When the Si-Ge pair (Si_Al–Ge_Al) in aluminium nitride (charge -1, spin 1/2, about Cs symmetry, nucleus: Al with 4 N at 1.87 to 1.90 Å, 5.12 Å from the atom with the most spin, mean of 2 alike) is calculated with HSE06 hybrid DFT (remark: this charge is never the stable one; the isotropic part lacks core polarization), the principal ²⁷Al hyperfine value (smallest in size) is 16.5 MHz, the principal ²⁷Al hyperfine value (middle in size) is 16.6 MHz and the principal ²⁷Al hyperfine value (largest in size) is 19.8 MHz. When a vanadium substitutional on Al in α-aluminium oxide (charge 0, spin 1, about C3 symmetry, nucleus: Al with 6 O at 1.85 to 1.99 Å, 2.69 Å from the atom with the most spin) is calculated with HSE06 hybrid DFT (remark: the isotropic part lacks core polarization), the principal ²⁷Al hyperfine value (smallest in size) is 0.74 MHz, the principal ²⁷Al hyperfine value (middle in size) is -1.81 MHz and the principal ²⁷Al hyperfine value (largest in size) is -1.81 MHz.